DFT-HSE06 run on rutile TiO2 [P42/mnm], La substituting for Ti, 6.25% La finished: theoretical widest DOS gap near the Fermi level E_F = 3.315 eV, theoretical E_LUMO − E_HOMO = 0.000 eV; vs expt.: undoped TiO2 (rutile, P42/mnm): band gap = 3.1 eV (bulk)
DFT-r2SCAN run on C1 Hf1 N2 Nb2 [I4mm, tetragonal], (110) surface plane, thickness t = 11.1 Å finished: surface energy γ = 1.50 J/m2
DFT-r2SCAN run on Nb8 Ta3 [C2/m, monoclinic], (001) surface plane, thickness t = 18.6 Å finished: average DOS within approximately ±0.2 eV of the Fermi level = 1.292 states/eV per atom
TM run on HfSn2S3Se3, neutral S vacancy (next to 1 Hf and 2 Sn) in a sheet, 27-atom cell finished: WF = 4.99 eV
PBEsol+SOC run on Ni3 Pt4 Sn1 [I4/mmm, tetragonal] finished: average DOS within approximately ±0.2 eV of the Fermi level = 1.261 states/eV per atom, maximum site-projected spin moment = 0.528 μB, magnitude of the largest atomic orbital magnetic moment = 0.029 μB
DFT-PBEsol run on Cs2 F6 K1 Mo1 [Fm-3m, cubic], Ra substituting for Cs, on 1 of 6 sublattice sites (remark: doubtful: the cell isn't fully relaxed) finished: ΔE_sub = 0.81 eV
DFT-PBEsol run on Al1 Li1 Se2 [I-42d, tetragonal] finished: formation enthalpy = -1.06 eV atom⁻¹
HISS+SOC run on CaLa2ZrO6 [R-3], (10-10) surface, 6.9 Å film finished: theoretical lowest direct bandgap = 5.204 eV
DFT-HSE06 run on As1 Nb3 P5 Ta3 [P1, triclinic], W substituting for Ta (next to 4 As and 2 P), on 1 of 12 sublattice sites finished: ΔE_sub = 1.25 eV
DFT-HSE06 run on Au1 Mg1 Sb1 [F-43m, cubic], (110) surface plane, thickness t = 6.8 Å finished: average DOS within approximately ±0.2 eV of the Fermi level = 0.213 states/eV per atom
DFT-r2SCAN run on Ir1 Ni4 Sc5 [P4/mmm, tetragonal] finished: average DOS within approximately ±0.2 eV of the Fermi level = 0.575 states/eV per atom
DFT-PBEsol run on Sr2AgSn5 [I4mm], Ge substituting for Sn (8-fold site), 1 in 20 finished: ΔE_sub = 0.12 eV